Computed values

According to r2SCAN, NbSrO₃ (101) (No. 62) has a surface energy of 1.40 J/m2.